Computed values

| Compound | Method | Remark | vL (polycrystal) [km/s] | Transverse elastic wave velocity in the polycrystal [km/s] | Elastic-constant Debye temperature TD [K] | measured |
|---|---|---|---|---|---|---|
| zinc-blende GaP | PET-MAD-S 1.6 (machine-learned potential) | - | 5.908 | 3.467 | 420.0 | longitudinal speed of sound 6.32 km/s (298 K), transverse speed of sound 3.75 km/s, Debye temperature 446 K (300 K) |
| tiemannite (HgSe) | GGA-PBE | doubtful | 2.766 | 1.243 | 132.8 | Debye temperature 151 K (zincblende, from elastic constants, low-temperature limit) |